Task: estimate the DFT (r2SCAN) result for Mn<sub>31</sub>ReN<sub>32</sub> (Pm-3m).
Answer: heat of formation -0.55 eV per atom

Q: What does DFT (PBEsol) give for Tc<sub>3</sub>Si (C2/m)?
A: The heat of formation is -0.36 eV per atom.

Q: What does rev-vdW-DF2 give for Y<sub>2</sub>CI<sub>2</sub> (P-3c1)?
A: The heat of formation is -1.07 eV per atom.

Task: estimate the DFT (r2SCAN) result for Ca<sub>5</sub>In<sub>2</sub>Te<sub>6</sub> (R-3m).
Answer: heat of formation -1.53 eV per atom

Task: estimate the DFT (r2SCAN) result for PrPt<sub>5</sub> (P6/mmm).
Answer: heat of formation -0.78 eV per atom

Task: estimate the DFT (PBEsol) result for HfNb<sub>3</sub>Ge<sub>4</sub>Sb<sub>3</sub>Te (P4mm).
Answer: heat of formation -0.47 eV per atom

Q: What does DFT (r2SCAN) give for Rb<sub>4</sub>Nb<sub>4</sub>SbO<sub>6</sub>(B<sub>2</sub>O<sub>5</sub>)<sub>3</sub>(BO<sub>3</sub>) (P1)?
A: The heat of formation is -2.61 eV per atom.

Task: estimate the r²SCAN+rVV10 result for IrPO<sub>4</sub> (Cmcm).
Answer: heat of formation -1.60 eV per atom

Task: estimate the r²SCAN+rVV10 result for BaPd8Bi24 (Pm-3).
Answer: heat of formation -0.21 eV per atom

Task: estimate the DFT (r2SCAN) result for Sr<sub>2</sub>Pd<sub>2</sub>Au<sub>15</sub> (R-3m).
Answer: heat of formation -0.32 eV per atom

Q: What does r²SCAN+U+rVV10 give for Cu<sub>2</sub>Ti<sub>5</sub>O<sub>12</sub> (P2<sub>1</sub>/c)?
A: The heat of formation is -2.72 eV per atom.

Task: estimate the DFT (r2SCAN) result for wurtzite BeTe (P63mc).
Answer: heat of formation -0.46 eV per atom

Q: What does HSEsol give for Bi2Mg16Cd7Te23 (P1)?
A: The heat of formation is -0.78 eV per atom.

Task: estimate the r²SCAN+rVV10 result for AgS (P6<sub>3</sub>/mmc).
Answer: heat of formation -0.04 eV per atom

Q: What does DFT (r2SCAN) give for TaNbIr (Cmmm)?
A: The heat of formation is -0.58 eV per atom.

Task: estimate the DFT (r2SCAN) result for Ni<sub>2</sub>RhSb<sub>2</sub>Te<sub>2</sub> (P-3m1).
Answer: heat of formation -0.34 eV per atom

Task: estimate the DFT (r2SCAN) result for Pb<sub>2</sub>ZrO<sub>6</sub> (P4<sub>2</sub>/mnm).
Answer: heat of formation -1.84 eV per atom

Q: What does DFT (r2SCAN) give for FrMgSb (Pnma)?
A: The heat of formation is -0.58 eV per atom.

Task: estimate the DFT (r2SCAN) result for Ni<sub>13</sub>Pd<sub>4</sub>Zn<sub>2</sub>In<sub>5</sub>N<sub>4</sub> (P4/mmm).
Answer: heat of formation -0.22 eV per atom

Q: What does DFT (r2SCAN) give for CaN<sub>9</sub> (P-1)?
A: The heat of formation is -0.15 eV per atom.

Q: What does DFT (r2SCAN) give for Cu<sub>16</sub>Ta<sub>3</sub>Nb<sub>12</sub>WO<sub>48</sub> (P2)?
A: The heat of formation is -2.13 eV per atom.

Q: What does r²SCAN+rVV10 give for Sc<sub>5</sub>GeTe<sub>4</sub> (I4/m)?
A: The heat of formation is -1.29 eV per atom.

Q: What does DFT (r2SCAN) give for Ti5Mo2Zn2C6 (R3m)?
A: The heat of formation is -0.67 eV per atom.

Q: What does r²SCAN+U give for Ni<sub>3</sub>PtO<sub>8</sub> (P4<sub>3</sub>32)?
A: The heat of formation is -0.69 eV per atom.

Q: What does HSEsol give for Ca<sub>4</sub>TiN<sub>4</sub> (P-43m)?
A: The heat of formation is -0.90 eV per atom.

Task: estimate the r²SCAN+rVV10 result for zircon-type hafnium silicate.
Answer: heat of formation -3.51 eV per atom
As measured, HfSiO4 (I41/amd) has a formation enthalpy of -2050.6 kJ/mol (hafnon (zircon structure), 298 K, drop solution calorimetry).

Q: What does DFT (r2SCAN) give for Y2GaHf3N3 (C2/m)?
A: The heat of formation is -1.50 eV per atom.

Task: estimate the DFT (r2SCAN) result for ScNi<sub>4</sub>Ge<sub>2</sub> (P4<sub>2</sub>/mnm).
Answer: heat of formation -0.49 eV per atom

Task: estimate the DFT (r2SCAN) result for La<sub>5</sub>RhS<sub>4</sub> (I4/m).
Answer: heat of formation -2.07 eV per atom

Q: What does r²SCAN+rVV10 give for Co<sub>2</sub>InSe<sub>2</sub> (I4/mmm)?
A: The heat of formation is -0.18 eV per atom.

Task: estimate the r²SCAN+rVV10 result for Pb<sub>3</sub>Bi<sub>4</sub>Te<sub>6</sub> (R-3m).
Answer: heat of formation -0.33 eV per atom

Q: What does r²SCAN+rVV10 give for RbAsSeS<sub>5</sub> (Pmn2<sub>1</sub>) (ISPIN = 1)?
A: The heat of formation is -0.34 eV per atom.